[r²SCAN] amorphous Ga-Zn oxide (Ga:Zn = 5:1), O vacancy holding one H (charge 0; as H on metal; the missing O was bonded to 2 Ga and 1 Zn; nearest metals Ga at 1.6 Å, Zn at 2.1 Å, Ga at 2.8 Å, Ga at 3.1 Å and Ga at 3.2 Å) (remark: not checked against measurements; a learned potential made the glass; this form is never the stable one in HSE06): rms width of the whole ESR spectrum from In, Ga and H hyperfine coupling = 154.8 mT, residual In, Ga and H hyperfine-induced ESR width without the dominant nucleus (SD of the full spectrum about its centre) = 8.1 mT, spin PR (fraction of the ~170-atom supercell) = 0.028